- Ti4Ni7AgAl4 (space group P-43m): vdW-DF2 (remark: doubtful) TiAg$_2$Al–TiNi$_2$Al mixing energy (Fm$\bar{3}$m endmembers as reference) 30.34 meV/atom